1. hexagonal lanthana (space group P3̄m1, No. 164), N at the O position adjacent to Zr at the La position, charge +3, spin 1/2, on the O site with 4 La at a mean 2.39 Å, about C1 symmetry, nucleus: La with 7 O at 2.32 to 2.75 Å and 1 N at 3.26 Å, 3.26 Å from the atom with the most spin: HSE06 (remark: the isotropic part lacks core polarization) isotropic hyperfine constant a_iso of ¹³⁹La 12.8 MHz, ¹³⁹La dipolar hyperfine term A_dip (A∥ = A_iso + 2A_dip) 5.42 MHz